Simulation summary

With PBEsol (partly with r2SCAN force constants) + T-matrix and Boltzmann transport, we obtain for a substitutional nickel impurity at the silicon site (Ni<sub>Si</sub>) in 4H-silicon carbide (P6<sub>3</sub>mc, hexagonal) (4H polytype, hexagonal silicon site, q = -1, 3 unpaired spins, without phonon-carrier scattering, orientation-averaged) (remark: the same calculation in r2SCAN missed its lab check on dopants that give free carriers; the defect's scattering is probably a little low; leaves out scattering by the defect's spin or reorientation; from a small supercell, whose images affect the defect strongly) a threshold defect concentration (lowering the lattice thermal conductivity at 300 K by 10%) of 3.9e+18 cm⁻³ and a threshold defect concentration (lowering the lattice thermal conductivity at 300 K by 50%) of 8.9e+19 cm⁻³.
Calculations on a substitutional rhodium impurity at the magnesium site (Rh<sub>Mg</sub>) in periclase (magnesia) (defect charge +1, concentration 1e20 cm⁻³, carrier-phonon scattering not included) with HSE06 (partly with r2SCAN force constants) + T-matrix and Boltzmann transport (remark: the same calculation in r2SCAN missed its lab check on dopants that give free carriers) yield a mean phonon-defect scattering rate from the mass change alone (2 THz) of 1.4 ns⁻¹, a mean phonon-defect scattering rate from the mass change alone (3 THz) of 15 ns⁻¹, a mean phonon-defect scattering rate from the mass change alone (4 THz) of 190 ns⁻¹, a mean phonon-defect scattering rate from the mass change alone (6 THz) of 86 ns⁻¹, a mean phonon-defect scattering rate from the mass change alone (8 THz) of 30 ns⁻¹ and a mean phonon-defect scattering rate from the mass change alone (12 THz) of 21 ns⁻¹.
Calculations on the etch step *WCl5 + *Cl → WCl6(g) (the W is an adatom, and takes Cl from the terrace) on W(110) with 5.3×10¹⁴ cm⁻² Cl adsorbed on the terrace (1.13 nm² surface cell) with RPBE//r2SCAN+rVV10 (remark: not checked against measurements; a higher saddle may lie on the way) yield an activation barrier (from the start of the path) of 2.33 eV, a reverse barrier (from the adsorbed products) of 0.13 eV and an overall barrier (largest rise from any state to a later one, desorption included) of 2.80 eV.
Calculations on the gas-phase reaction Co(acac)3 + H2 → CoH(acac)2 + Hacac (acac: acetylacetonato) with transition-state theory on ωB97M-V//PBE0-D3(BJ) (remark: not checked against measurements; oxidative addition wasn't searched) yield a log10 of the rate per molecule in s⁻¹ under 100 Pa of the co-reactant (200 °C) of -13.8, a log10 of the rate per molecule in s⁻¹ under 100 Pa of the co-reactant (300 °C) of -10.3 and a log10 of the rate per molecule in s⁻¹ under 100 Pa of the co-reactant (400 °C) of -7.9.